First-principles data

| Formula | Space group | Case | Theory | Remark | Electron affinity χ [eV] |
|---|---|---|---|---|---|
| S3Sn2 | - | two-dimensional (2D) nanosheet | DFT-PBEsol | - | 4.71 |
| (11-20) trigonal ordered Cd0.25Hg0.5Zn0.25S surface | P3m1 | 6.1 Å thick | r2SCAN+rVV10 | - | 4.27 |
| MgGeF4 | P1 | sheet, 2 layers | DFT (LDA) | - | 2.40 |
| Cd2HgTe3 | Cmc21 | (010) surface, 11.9 Å film | HSE12s | - | 3.97 |
| GaNiO3 | - | (001)-oriented slab, thickness ≈ 9 Å, indexed as {0001} in the underlying hexagonal cell, In substituted for the outermost Ga | DFT-HSE06 | - | 3.33 |
| (100) orthorhombic ordered HgSe0.6Te0.4 surface | Imm2 | 8.9 Å thick | DFT-PBEsol | doubtful: the cells may differ in a second way, such as a distortion that only some of them made, so their differences needn't come from the stated change | 4.52 |
| Fr4OCl2 | - | (100) film, about 14 Å thick (on the ordered crystal's own axes) | DFT-PBEsol | - | 1.78 |
| (001) monoclinic AlCsSe2 surface | C2/c | 16.6 Å thick | MVS | - | 1.79 |
| InGaAl3P5 | R3m | (11-20) surface, 5.9 Å film | LAK | - | 4.82 |
| (11-20) rhombohedral ordered Cd0.8Hg0.2S0.2Te0.8 surface | R3m | 4.5 Å thick | DFT-PBEsol | - | 3.53 |
| (110) tetragonal Ca3Se4Sn surface | P4/mmm | 5.9 Å thick | DFT-PBEsol | - | 2.55 |
| ordered Rb0.2K0.8F | - | (110)-oriented slab, ~11 Å thick ({321} of the parent cubic lattice), outermost K replaced by Na | DFT-HSE06 | - | 1.07 |